Simulation summary

Formula & Symmetry & System & Theory & Remark & Result \\
\hline
BaAu3Si (barium gold silicide) & I4mm, #107 & Ba_i^×, periodic cell with 25 atoms & PBEsol & - & density of states within about 0.4 eV of the Fermi level 0.389 states/eV per atom \\
Mg-Sc-Hf compound MgSc14Hf & P4/mmm, #123 & V_Sc^× (site 5 of 5), periodic cell with 32 atoms & r2SCAN & - & density of states within about 0.4 eV of the Fermi level 1.625 states/eV per atom \\
YGaSe2 (yttrium gallium selenide) & R-3m, #166 & Se_Ga^×, periodic cell with 28 atoms & r2SCAN & doubtful & largest spin moment on one atom 1.244 μB \\
Y4Zn2Ge2AsN7 & P1, #1 & pair in the middle configuration & r2SCAN & doubtful: the reference from which the result counts may be unsound & interaction energy of the pair (negative for attraction) 2.721 eV \\
MoReS4 (molybdenum rhenium sulfide) & C2/m, #12 & two-dimensional crystal, 1-layer & rev-vdW-DF2 & - & formation energy -0.70 eV/atom \\
Ca-Pd-Al compound Ca2PdAl3 & R-3m, #166 & Ga_Al, 1/12 substitution & PBEsol & - & density of states within about 0.4 eV of the Fermi level 0.484 states/eV per atom \\
Nb6MnAl & Pm-3 & Cr substituting for Mn, 1 in 4 & r2SCAN & - & lattice constant a 5.124 Å; mean distance from the doped site to its 12 nearest neighbours 2.857 Å; change in volume per atom 0.247 % \\
Ga5P3As2 & Imm2, #44 & (100) facet, thickness t = 3.9 Å & r2SCAN+D4 & - & ionization energy 5.68 eV \\